Simulation summary

crystal  space group  functional  result
monoclinic Ru4Th3Ac  P21/m  r2SCAN  Wulff-averaged surface energy 0.94 J/m^2; largest {hkl} Wulff area fraction 41 %; flatness of the minimum-surface-energy crystal shape 1.73; elongation of the equilibrium crystal habit 1.04; Wadell sphericity of the Wulff polyhedron 0.86; 5 nm particle formation energy -0.214 eV per atom
KTlBa5Nb8O26  P4/mmm  r2SCAN  Wulff-averaged surface energy 0.21 J/m^2; largest {hkl} Wulff area fraction 84 %; elongation of the equilibrium crystal habit 1
orthorhombic Hf12CsGe12Sb8Te4  Fmmm  r2SCAN+rVV10  Wulff-averaged surface energy 0.47 J/m^2; largest {hkl} Wulff area fraction 71 %; flatness of the minimum-surface-energy crystal shape 5.34; elongation of the equilibrium crystal habit 1.01; Wadell sphericity of the Wulff polyhedron 0.61; 5 nm particle formation energy -0.487 eV per atom
AcHf2N3  P-3m1  PBEsol  Wulff-averaged surface energy 1.32 J/m^2; largest {hkl} Wulff area fraction 38 %; flatness of the minimum-surface-energy crystal shape 1.01; elongation of the equilibrium crystal habit 1; Wadell sphericity of the Wulff polyhedron 0.89; 5 nm particle formation energy -1.489 eV per atom
Rh2Pd2HgGa3  P4/mmm  r2SCAN  Wulff-averaged surface energy 1.10 J/m^2; largest {hkl} Wulff area fraction 34 %; flatness of the minimum-surface-energy crystal shape 1.22; elongation of the equilibrium crystal habit 1; Wadell sphericity of the Wulff polyhedron 0.94; 5 nm particle formation energy -0.455 eV per atom